Formula & System & Method & Remark & Ionisation energy [eV] \\
\hline
GaB3N2P2 & two-dimensional structure & LDA & doubtful & 5.41 \\
WMo2S6 & two-dimensional structure & TASK & - & 5.97 \\
ordered SnSe0.5Te0.5 & two-dimensional structure & PBEsol & - & 4.06 \\
HfZrTi2Se8 & two-dimensional structure & r2SCAN & - & 5.66 \\